Simulation summary

* reaction TiCp(NH)Cl* → TiCp(NH)* + Cl* on N/Ti-terminated TiN(100): harmonic transition-state theory on RPBE//rev-vdW-DF2 log10 kf(200 °C) in s⁻¹ 2.9, log10 kf(300 °C) in s⁻¹ 4.7, log10 kf(400 °C) in s⁻¹ 5.9, common logarithm of the rate constant of the back reaction in s⁻¹ per site, at 300 °C and unit coverages 8.6
* the aqueous cleavage of the Si-N bond of Si(NHSiH3)2F-NHSiH3 (a cluster model of silicon nitride) by HF with HCl, 3 further explicit waters, etchant at 1 mol/L, its parts already together, associative path: LC-ωPBE-D3(BJ)/SMD//B3LYP-D4 (remark: this method missed its lab check; in ωB97M-V/SMD it lies below a neighboring minimum, so is no barrier from that side) relative Gibbs energy of TS4 (hydrogen transfer, 25 °C, separated reactants taken as zero) -37.2 kJ mol⁻¹
* O at the Σ11 [1-10] symmetric tilt grain boundary with (113) boundary plane in fcc Cu, interstitial, 1.18 solute atoms per nm²: r²SCAN + Landauer transport (remark: this method missed its lab check on pure metals' clean boundaries; may not be converged) added area-specific resistance vs. the undoped boundary 0.109 fΩ m², AR 0.174 fΩ m², mean probability of electron backscattering at the interface 16.5 %, area-normalised Landauer conductance, G/A 0.9471 ×10¹⁵ S/m²
* reaction Co(acac)3* → Co(CH3C(O)CHC(CH2)O)(acac)2* + H* on Al/Co-terminated CoAl(110), acac: acetylacetonate: harmonic transition-state theory on optB88-vdW//rev-vdW-DF2 (remark: the same calculation in rev-vdW-DF2 missed its lab check on barriers) log10 kf(200 °C) in s⁻¹ 11.1, log10 kf(300 °C) in s⁻¹ 11.4, log10 kf(400 °C) in s⁻¹ 11.5, log10 of the reactive sticking probability at 300 °C 0.0
* one Nb atom on free-standing pristine graphene: r²SCAN+rVV10 (remark: this method missed its lab check) maximum binding energy over all sites, relative to the free atom (positive = bound) 1.24 eV, transition-state energy for penetration relative to the free atom 5.57 eV, energy at the most stable site relative to bulk Nb 5.52 eV, saddle-point energy for Nb permeation through the sheet, relative to bulk Nb 12.34 eV
* V/InSe monolayer with one upper-face Se monovacancy (one V atom, no substrate): rev-vdW-DF2 on r²SCAN+rVV10 geometries (remark: the same calculation in r2SCAN+rVV10 missed its lab check) maximum binding energy over all sites, relative to the free atom (positive = bound) 4.10 eV, transition-state energy for penetration relative to the free atom -2.55 eV, energy of the lowest-energy site referenced to the adatom on the pristine sheet -2.23 eV, energy at the top of the pass-through path measured from the adatom state on the pristine monolayer -0.69 eV
* missing O atom with N added, near the boundary of amorphous SiO₂ on amorphous InGaZnO₄ (model 2), 6.6 Å into the amorphous InGaZnO4 from interface 1: HSE06 hybrid DFT (remark: one site in one model) total spin magnetization in charge state +3 2 μB, shortest bond distance from the N atom, to a neighbouring O, charge state +3 1.221 angstrom, IAO-based partial atomic charge on N at total charge +3 -0.15 e, maximum Hirshfeld spin moment on a single atom (N), charge state +3 0.87 μB
* InGaZnO₄ (space group P2/m, monoclinic), Hf replacing In complexed with a missing Zn atom, Ga and Zn ordered in rows, charge 0, spin 1/2, on the In site with 6 O at a mean 2.19 Å, about C1 symmetry, nucleus: O with 2 Ga at 1.86 to 2.18 Å and 2 Zn at 2.01 to 2.02 Å, 2.53 Å from the atom with the most spin: PBEsol on HSE06 geometries (remark: this charge is never the stable one) ¹⁷O isotropic hyperfine coupling constant -4.01 MHz, ¹⁷O anisotropic HFCC A_aniso (A∥ = A_iso + 2A_aniso) -15.5 MHz, ¹⁷O quadrupolar coupling constant CQ -2.64 MHz, atomic spin population (Voronoi partitioning) 0.093 electrons